Calculated properties

[r²SCAN+rVV10] a free-standing (111) film of 5 cation layers cut from cubic (Fm-3m) ZrO2, with 2 × (O replaced by 2 F) on each face per 45 Å² cell (remark: not checked against measurements; the film left that phase as it relaxed, and what it became depends on the search): area-normalized excess energy ΔE/2A (average of both faces, relative to the crystal and free HF and H₂O at 0 K) = -0.452 J/m², E − E_ref (ref.: bulk monoclinic P21/c with isolated HF and H₂O at 0 K) = 12.0 meV per cation, vacuum-level difference ΔE_vac between the two sides (absolute value) = 0.00 eV